Calculated properties

niobium gallium antimonide (Nb$_2$GaSb$_3$) (P-4m2) was studied in PET-OMAD-S (machine-learned potential), where its bulk modulus equals 118 GPa.
Mg$_3$S$_5$Se$_2$Zn$_4$ (R3m) was studied in HSEsol, where its calculated band gap equals 2.91 eV.